First-principles data

r2SCAN+rVV10 gives MoOCl4 adsorbed on fluorinated α-Al2O3(0001), with 15.3 bridging F per nm² (coverage 0.73 per nm², intact) a shortest nonbonded distance from adsorbate Mo to surface F of 3.65 Å, a largest change in Mo-Cl bond length on adsorption of 0.005 Å and a largest change in Mo-O bond length on adsorption of -0.001 Å.